Calculated properties

At the rigid-ion Morse (force field) level, ordered Sn0.5Ge0.5O2 (#119) (1 + 1 superlattice) shows a volume of 11.7 Å³ per atom.
At the rev-vdW-DF2 level, TaSeS (#156) (3 + 3 superlattice) shows a volume of 20.6 Å³ per atom.